Formula & Space group & Method & Overall uniaxial spin fraction at the conduction band minimum in r²SCAN [%] & Valley splitting energy at the top of the valence band with the r2SCAN meta-GGA [meV] \\
\hline
W4Mo5Se20S10 & C2 & r2SCAN with spin-orbit coupling & 99 & 0.000 \\